Calculated properties

Within PBEsol on HSE06 geometries, a N_{O} center in theta-Al2O3 in C2/m (charge +2, spin 1/2, on the O site with 3 Al at a mean 1.83 Å, about C1 symmetry, nucleus: Al with 4 O at 1.72 to 1.85 Å, 2.7 Å from the atom with the most spin) (remark: the isotropic part lacks core polarization) is found to have an isotropic ²⁷Al hyperfine coupling a of -4.03 MHz and an axial ²⁷Al hyperfine coupling b (A∥ = a + 2b) of 1.00 MHz.